Simulation summary

DFT (r2SCAN) gives TiRh7 (Fm-3m) (-2% biaxial strain in the (110) plane) a ρ_calc of 11.87 g/cm3, an average nearest-neighbour interatomic distance of 2.639 Å, a shortest Ti–neighbor distance in the first coordination shell of 2.639 Å, a first-shell Ti bond distance (max.) of 2.729 Å and a strain along the (110) plane normal of 1.325 %.
r2SCAN+rVV10 predicts that Pb2H7NS (Cc) has a ρ_calc of 4.855 g/cm3, an average nearest-neighbour interatomic distance of 1.481 Å, a cell parameter a of 7.160 Å, a cell length b of 11.13 Å, a unit cell dimension c of 8.618 Å and a β angle of the conventional unit cell of 111.3 °.
DFT (PBEsol) predicts that Mo3NP (Cmcm) has a ρ_calc of 8.881 g/cm3, an average nearest-neighbour interatomic distance of 2.151 Å, a cell parameter a of 3.180 Å, a cell length b of 10.30 Å, a unit cell dimension c of 7.597 Å and an average distance from the Mo site to its 2 nearest neighbors of 2.097 Å.
DFT (r2SCAN) predicts that BaSrSi4 (P6/mmm) has a ρ_calc of 3.917 g/cm3, an average nearest-neighbour interatomic distance of 2.713 Å, a cell parameter a of 4.103 Å, a unit cell dimension c of 19.62 Å and an average distance from the Sr site to its 12 nearest neighbors of 3.333 Å.
DFT (r2SCAN) gives SnGeS2 (R-3m) a ρ_calc of 4.829 g/cm3, an average nearest-neighbour interatomic distance of 2.784 Å, a cell parameter a of 3.950 Å, a unit cell dimension c of 39.01 Å and an average distance from the S site to its 6 nearest neighbors of 2.802 Å.
In experiments on Ga (Cmce), the density is 5.9 g/cm³ (298 K, rounded value). DFT (r2SCAN) predicts that Ga (R-3m) has a ρ_calc of 6.494 g/cm3, an average nearest-neighbour interatomic distance of 2.923 Å, a cell parameter a of 2.939 Å, a unit cell dimension c of 21.46 Å and an average distance from the Ga site to its 12 nearest neighbors of 2.932 Å.
DFT (r2SCAN) predicts that Al2NiCo (Fm-3m) has a ρ_calc of 6.086 g/cm3, an average nearest-neighbour interatomic distance of 2.477 Å, a cell parameter a of 5.721 Å and an average distance from the Co site to its 8 nearest neighbors of 2.477 Å.
DFT (r2SCAN) predicts that SrCd2YTe4 (Imma) (Imma order with 62% unlike pairs) has a ρ_calc of 6.041 g/cm3, an average nearest-neighbour interatomic distance of 3.090 Å, a cell parameter a of 8.923 Å, a cell length b of 12.56 Å and a unit cell dimension c of 8.944 Å.
DFT (r2SCAN) gives Cu2LuMg (P4/mmm) a ρ_calc of 7.840 g/cm3, an average nearest-neighbour interatomic distance of 2.793 Å, a cell parameter a of 3.251 Å, a unit cell dimension c of 6.542 Å and a minimum pair distance r_min around Cu sites of 2.764 Å.
DFT (PBEsol) gives AgLi2Cl (Cmcm) a ρ_calc of 3.784 g/cm3, an average nearest-neighbour interatomic distance of 2.470 Å, a cell parameter a of 3.420 Å, a cell length b of 22.62 Å, a unit cell dimension c of 3.566 Å and an average first-shell bond length around the Li site of 2.688 Å.
DFT (PBEsol) predicts that RhCo3Ag3Pt (P-4m2) has a ρ_calc of 11.98 g/cm3, an average nearest-neighbour interatomic distance of 2.647 Å, a cell parameter a of 3.815 Å, a unit cell dimension c of 7.605 Å and an average distance from the Pt site to its 12 nearest neighbors of 2.660 Å.
r2SCAN+D3(BJ) gives SiHBr3 (P6_3) a ρ_calc of 3.001 g/cm3, an average nearest-neighbour interatomic distance of 1.907 Å, a cell parameter a of 7.098 Å, a unit cell dimension c of 6.818 Å and an average first-shell bond length around the Si site of 1.464 Å.